Computed values

According to transition-state theory on r2SCAN+rVV10, one HCl molecule in silicon (amorphous, hydrogenated, 10 at.% H, cell formula H12Si108) (one simulation cell's bottleneck, ring of 16 Si atoms, centered 1.29 Å from the closest atom of the pristine glass, closest contact H···H = 1.34 Å) (remark: not checked against measurements; a learned potential made the glass; for the intact gas, which may also react with the glass; uncertain by an order of magnitude or more; a real film may be far more permeable) has a common logarithm of that cell's permeation coefficient in mol/(m s Pa) for a dilute gas at 25 °C of -48.1, a common logarithm of that cell's permeation coefficient in mol/(m s Pa) for a dilute gas at 200 °C of -36.1 and a common logarithm of that cell's permeation coefficient in mol/(m s Pa) for a dilute gas at 400 °C of -30.0.
According to transition-state theory on r2SCAN+rVV10, one Cl2 molecule in SiO2 in the amorphous state (bottleneck of one cell, ring = 7 Si + 7 O, d(bottleneck center–nearest atom) = 2.2 Å in the unperturbed host, guest–host d_min = 2.79 Å for Cl···O) (remark: not checked against measurements; a learned potential made the glass; uncertain by an order of magnitude or more; a real film may be far more permeable) has a common logarithm of that cell's permeation coefficient in mol/(m s Pa) for a dilute gas at 200 °C of -32.7, a common logarithm of that cell's permeation coefficient in mol/(m s Pa) for a dilute gas at 400 °C of -27.8 and a common logarithm of that cell's permeation coefficient in mol/(m s Pa) for a dilute gas at 900 °C of -22.7.
According to transition-state theory on rev-vdW-DF2 on r2SCAN+rVV10 geometries, one triplet O2 molecule in methyl-terminated OSG (SiCOH) with Me/Si ≈ 0.67 (Si27C18O45H54 cell) (remark: not checked against measurements; the glass is a bond-switching model; the search can miss sites where the gas takes an electron or reacts; uncertain by an order of magnitude or more; a real film may be far more permeable; in some cells what the saddle joins is unconfirmed, or the top is approximate, as no saddle converged, or the gas only turns or shifts at the saddle) has a log10 of the permeation coefficient in mol/(m·s·Pa) (low-pressure limit, 25 °C, median of 5 cells) of -18.0, a log10 of the permeation coefficient in mol/(m·s·Pa) (low-pressure limit, 200 °C, median of 5 cells) of -16.6 and a log10 of the permeation coefficient in mol/(m·s·Pa) (low-pressure limit, 400 °C, median of 5 cells) of -15.8.
At the transition-state theory on PBE0-D3(BJ) on r2SCAN+rVV10 geometries level, one NH3 molecule in silicon oxycarbide (amorphous, 9 at% C, 0 at% H, model formula Si42C10O64) (remark: not checked against measurements; the glass is a bond-switching model; for the intact gas, which may also react with the glass; uncertain by an order of magnitude or more; a real film may be far more permeable; in some cells a lower path may be missing) shows a log10 of the permeation coefficient in mol/(m·s·Pa) (low-pressure limit, 200 °C, median of 5 cells) of -18.9, a log10 of the permeation coefficient in mol/(m·s·Pa) (low-pressure limit, 400 °C, median of 5 cells) of -17.7 and a log10 of the permeation coefficient in mol/(m·s·Pa) (low-pressure limit, 900 °C, median of 5 cells) of -16.4.
At the transition-state theory on PBE0-D3(BJ) on r2SCAN+rVV10 geometries level, one triplet O2 molecule in amorphous Si28B24N54C8H10 cell representing SiBCN with 8 at.% H (remark: not checked against measurements; the glass is a bond-switching model; the search can miss sites where the gas takes an electron or reacts; for the intact gas, which may also react with the glass; may be too low, as a cell with no path isn't counted; uncertain by an order of magnitude or more; a real film may be far more permeable; in some cells another electronic state may be lower, or the gas reacts beyond the saddle, or counted from a lower form of the glass, or the gas is partly an ion, which semilocal DFT favours, or some of the gas's spin passes to the glass) shows a log10 of the permeation coefficient in mol/(m·s·Pa) (low-pressure limit, 200 °C, median of 4 cells) of -28.9 and a log10 of the permeation coefficient in mol/(m·s·Pa) (low-pressure limit, 400 °C, median of 4 cells) of -24.8.
According to transition-state theory on rev-vdW-DF2 on r2SCAN+rVV10 geometries, one HF molecule in hydrogenated amorphous silicon carbonitride (a-SiCN:H, 39 at.% H, Si36N22C28H54 cell) (remark: not checked against measurements; the glass is a bond-switching model; for the intact gas, which may also react with the glass; uncertain by an order of magnitude or more; a real film may be far more permeable; in some cells a lower path may be missing, or the barrier is only a lower bound for its path, or the top is approximate, as no saddle converged, or what the saddle joins is unconfirmed) has a log10 of the permeation coefficient in mol/(m·s·Pa) (low-pressure limit, 200 °C, median of 5 cells) of -13.3 and a log10 of the permeation coefficient in mol/(m·s·Pa) (low-pressure limit, 400 °C, median of 5 cells) of -13.4.
According to transition-state theory on rev-vdW-DF2 on r2SCAN+rVV10 geometries, one CH4 molecule in amorphous SiOCN with 11% H (modelled as Si40O40N18C10H14) (remark: not checked against measurements; the glass is a bond-switching model; may hold only below about 10^5 Pa; uncertain by an order of magnitude or more; a real film may be far more permeable) has a log10 of the permeation coefficient in mol/(m·s·Pa) (low-pressure limit, 25 °C, median of 5 cells) of -41.0.
According to transition-state theory on r2SCAN+rVV10, one CH4 molecule in organosilicate glass (SiCOH) with CH2 as a quarter of its bridges (modelled as Si32C16O48H32) (at one cell's bottleneck, in a ring of 8 Si, 2 C and 6 O atoms, centred 1.49 Å from the nearest atom of the undisturbed glass, closest contact H to H 2.07 Å) (remark: not checked against measurements; the glass is a bond-switching model; uncertain by an order of magnitude or more; a real film may be far more permeable) has a common logarithm of that cell's permeation coefficient in mol/(m s Pa) for a dilute gas at 25 °C of -30.1, a common logarithm of that cell's permeation coefficient in mol/(m s Pa) for a dilute gas at 200 °C of -24.4 and a common logarithm of that cell's permeation coefficient in mol/(m s Pa) for a dilute gas at 400 °C of -21.4.
At the transition-state theory on r2SCAN+rVV10 level, one H2 molecule in Nb2O5 in the amorphous state (remark: not checked against measurements; a learned potential made the glass; uncertain by an order of magnitude or more; a real film may be far more permeable) shows a log10 of the permeation coefficient in mol/(m·s·Pa) (low-pressure limit, 25 °C, median of 5 cells) of -26.7, a log10 of the permeation coefficient in mol/(m·s·Pa) (low-pressure limit, 200 °C, median of 5 cells) of -21.7 and a log10 of the permeation coefficient in mol/(m·s·Pa) (low-pressure limit, 400 °C, median of 5 cells) of -19.1.
At the transition-state theory on r2SCAN+rVV10 level, one H2 molecule in organosilicate glass (SiCOH) with one methyl group to each Si (modelled as Si22C22O33H66) (at one cell's bottleneck, centred 1.32 Å from the nearest atom of the undisturbed glass, closest contact H to H 2.02 Å) (remark: not checked against measurements; the glass is a bond-switching model; uncertain by an order of magnitude or more; a real film may be far more permeable) shows a common logarithm of that cell's permeation coefficient in mol/(m s Pa) for a dilute gas at 25 °C of -18.3, a common logarithm of that cell's permeation coefficient in mol/(m s Pa) for a dilute gas at 200 °C of -16.2 and a common logarithm of that cell's permeation coefficient in mol/(m s Pa) for a dilute gas at 400 °C of -15.1.
According to transition-state theory on r2SCAN+rVV10, one H2O molecule in amorphous SiO_x (x = 1.5) in a supercell of composition Si44O66 (bottleneck of one cell, ring = 8 Si + 6 O, d(bottleneck center–nearest atom) = 2.11 Å in the unperturbed host, guest–host d_min = 1.64 Å for H···O) (remark: not checked against measurements; the glass is a bond-switching model; may hold only below about 10^2 Pa; uncertain by an order of magnitude or more; a real film may be far more permeable) has a common logarithm of that cell's permeation coefficient in mol/(m s Pa) for a dilute gas at 25 °C of -25.1.
According to transition-state theory on r2SCAN+rVV10, one CH4 molecule in amorphous Si4O5N2 (at one cell's bottleneck, in a ring of 6 Si, 3 N and 3 O atoms, centred 1.97 Å from the nearest atom of the undisturbed glass, closest contact H to O 1.89 Å) (remark: not checked against measurements; a learned potential made the glass; uncertain by an order of magnitude or more; a real film may be far more permeable) has a common logarithm of that cell's permeation coefficient in mol/(m s Pa) for a dilute gas at 25 °C of -57.0, a common logarithm of that cell's permeation coefficient in mol/(m s Pa) for a dilute gas at 200 °C of -41.6, a common logarithm of that cell's permeation coefficient in mol/(m s Pa) for a dilute gas at 400 °C of -33.7 and a common logarithm of that cell's permeation coefficient in mol/(m s Pa) for a dilute gas at 900 °C of -25.6.
According to transition-state theory on PBE0-D3(BJ) on r2SCAN+rVV10 geometries, one H2 molecule in hydrogenated amorphous silicon carbonitride (a-SiCN:H, 21 at.% H, Si46N32C26H28 cell) (remark: not checked against measurements; the glass is a bond-switching model; for the intact gas, which may also react with the glass; uncertain by an order of magnitude or more; a real film may be far more permeable) has a log10 of the permeation coefficient in mol/(m·s·Pa) (low-pressure limit, 25 °C, median of 5 cells) of -27.1, a log10 of the permeation coefficient in mol/(m·s·Pa) (low-pressure limit, 200 °C, median of 5 cells) of -22.0 and a log10 of the permeation coefficient in mol/(m·s·Pa) (low-pressure limit, 400 °C, median of 5 cells) of -19.4.
According to transition-state theory on r2SCAN+rVV10, one CO2 molecule in B- and P-doped silica glass with B:P:Si = 3:2:14 (simulated as Si28B6P4O75) (remark: not checked against measurements; the glass is a bond-switching model; uncertain by an order of magnitude or more; a real film may be far more permeable) has a log10 of the permeation coefficient in mol/(m·s·Pa) (low-pressure limit, 200 °C, median of 5 cells) of -24.5, a log10 of the permeation coefficient in mol/(m·s·Pa) (low-pressure limit, 400 °C, median of 5 cells) of -21.9 and a log10 of the permeation coefficient in mol/(m·s·Pa) (low-pressure limit, 900 °C, median of 5 cells) of -19.1.
According to transition-state theory on r2SCAN+rVV10, one NH3 molecule in amorphous SiO2 with one OH group per six Si atoms (Si36O75H6 model) (bottleneck of one cell, ring = 9 Si + 9 O, d(bottleneck center–nearest atom) = 1.73 Å in the unperturbed host, guest–host d_min = 1.88 Å for H···O) (remark: not checked against measurements; the glass is a bond-switching model; uncertain by an order of magnitude or more; a real film may be far more permeable) has a common logarithm of that cell's permeation coefficient in mol/(m s Pa) for a dilute gas at 200 °C of -20.0 and a common logarithm of that cell's permeation coefficient in mol/(m s Pa) for a dilute gas at 400 °C of -18.9.
According to transition-state theory on r2SCAN+rVV10, one CO molecule in hydrogenated amorphous silicon nitride (SiN:H) with 20% H (modelled as Si44N62H26) (at one cell's bottleneck, centred 1.66 Å from the nearest atom of the undisturbed glass, closest contact C to H 2.24 Å) (remark: not checked against measurements; the glass is a bond-switching model; bonds of the glass change; for the intact gas, which may also react with the glass; the gas reacts beyond the saddle; uncertain by an order of magnitude or more; a real film may be far more permeable) has a common logarithm of that cell's permeation coefficient in mol/(m s Pa) for a dilute gas at 25 °C of -60.7, a common logarithm of that cell's permeation coefficient in mol/(m s Pa) for a dilute gas at 200 °C of -44.2 and a common logarithm of that cell's permeation coefficient in mol/(m s Pa) for a dilute gas at 400 °C of -35.7.
At the transition-state theory on r2SCAN+rVV10 level, one H2O molecule in Al2SiO5 in the amorphous state (diffusion bottleneck of a single cell, in an Al6Si3O9 ring, centered 1.45 Å from the closest atom of the guest-free glass, closest contact d(H–O) = 1.65 Å) (remark: not checked against measurements; a learned potential made the glass; bonds of the glass change; may hold only below about 10^-7 Pa; for the intact gas, which may also react with the glass; one of the path's saddles is unconfirmed, so the barrier may be too low; a lower path may be missing; uncertain by an order of magnitude or more; a real film may be far more permeable) shows a common logarithm of that cell's permeation coefficient in mol/(m s Pa) for a dilute gas at 25 °C of -31.2.
According to transition-state theory on r2SCAN+rVV10, one Cl2 molecule in fluorinated silicate glass (SiOF) containing 7 at.% F (Si36F8O68 cell) (at the bottleneck found in one amorphous cell, encircled by 12 Si and 12 O atoms, centered 2.47 Å from the closest unperturbed network atom, Cl and F making the closest contact at 2.77 Å) (remark: not checked against measurements; the glass is a bond-switching model; may hold only below about 10^4 Pa; uncertain by an order of magnitude or more; a real film may be far more permeable) has a common logarithm of that cell's permeation coefficient in mol/(m s Pa) for a dilute gas at 25 °C of -22.9.
At the transition-state theory on r2SCAN+rVV10 level, one Ne atom in sp²-hybridized amorphous BN (at the migration bottleneck of one model cell, inside a ring containing 6 B and 6 N, centre 1.88 Å from the nearest atom of the guest-free glass, minimum guest–host distance 2.17 Å (Ne–B)) (remark: not checked against measurements; the glass is a bond-switching model; uncertain by an order of magnitude or more; a real film may be far more permeable) shows a common logarithm of that cell's permeation coefficient in mol/(m s Pa) for a dilute gas at 25 °C of -64.6, a common logarithm of that cell's permeation coefficient in mol/(m s Pa) for a dilute gas at 200 °C of -45.8 and a common logarithm of that cell's permeation coefficient in mol/(m s Pa) for a dilute gas at 400 °C of -36.4.
According to transition-state theory on PBE0-D3(BJ) on r2SCAN+rVV10 geometries, one H2O molecule in amorphous Ta2O5 (remark: not checked against measurements; a learned potential made the glass; for the intact gas, which may also react with the glass; uncertain by an order of magnitude or more; a real film may be far more permeable; in some cells a lower path may be missing, or the top is approximate, as no saddle converged, or the gas reacts beyond the saddle, or one of the path's saddles is unconfirmed, so the barrier may be too low) has a log10 of the permeation coefficient in mol/(m·s·Pa) (low-pressure limit, 200 °C, median of 5 cells) of -26.8 and a log10 of the permeation coefficient in mol/(m·s·Pa) (low-pressure limit, 400 °C, median of 5 cells) of -23.4.
At the transition-state theory on r2SCAN+rVV10 level, one H2O molecule in HfSiO4 in the amorphous state (diffusion bottleneck of a single cell, in an Hf2Si5O7 ring, centered 1.46 Å from the closest atom of the guest-free glass, closest contact d(H–O) = 1.60 Å) (remark: not checked against measurements; a learned potential made the glass; for the intact gas, which may also react with the glass; a lower path may be missing; uncertain by an order of magnitude or more; a real film may be far more permeable) shows a common logarithm of that cell's permeation coefficient in mol/(m s Pa) for a dilute gas at 200 °C of -24.0, a common logarithm of that cell's permeation coefficient in mol/(m s Pa) for a dilute gas at 400 °C of -21.6 and a common logarithm of that cell's permeation coefficient in mol/(m s Pa) for a dilute gas at 900 °C of -19.1.
According to transition-state theory on rev-vdW-DF2 on r2SCAN+rVV10 geometries, one Ar atom in Al2O3 in the amorphous state (remark: not checked against measurements; a learned potential made the glass; uncertain by an order of magnitude or more; a real film may be far more permeable; in some cells the gas only turns or shifts at the saddle, or a lower path may be missing) has a log10 of the permeation coefficient in mol/(m·s·Pa) (low-pressure limit, 25 °C, median of 5 cells) of -94.9, a log10 of the permeation coefficient in mol/(m·s·Pa) (low-pressure limit, 200 °C, median of 5 cells) of -65.1 and a log10 of the permeation coefficient in mol/(m·s·Pa) (low-pressure limit, 400 °C, median of 5 cells) of -50.0.
According to transition-state theory on r2SCAN+rVV10, one HF molecule in amorphous organosilicate dielectric (SiCOH) averaging 0.33 methyl groups per silicon atom (simulated as Si30C10O55H30) (at the bottleneck of one simulation cell, centered 2.5 Å from the nearest atom of the unperturbed glass, shortest guest–host contact H···O 2.26 Å) (remark: not checked against measurements; the glass is a bond-switching model; a lower path may be missing; uncertain by an order of magnitude or more; a real film may be far more permeable) has a common logarithm of that cell's permeation coefficient in mol/(m s Pa) for a dilute gas at 200 °C of -10.8 and a common logarithm of that cell's permeation coefficient in mol/(m s Pa) for a dilute gas at 400 °C of -11.5.
According to transition-state theory on r2SCAN+rVV10, one He atom in amorphous ZrSiO4 (remark: this method missed its lab check on average over such films; a learned potential made the glass; uncertain by an order of magnitude or more; a real film may be far more permeable) has a log10 of the permeation coefficient in mol/(m·s·Pa) (low-pressure limit, 25 °C, median of 5 cells) of -25.4, a log10 of the permeation coefficient in mol/(m·s·Pa) (low-pressure limit, 200 °C, median of 5 cells) of -20.9, a log10 of the permeation coefficient in mol/(m·s·Pa) (low-pressure limit, 400 °C, median of 5 cells) of -18.6 and a log10 of the permeation coefficient in mol/(m·s·Pa) (low-pressure limit, 900 °C, median of 5 cells) of -16.3.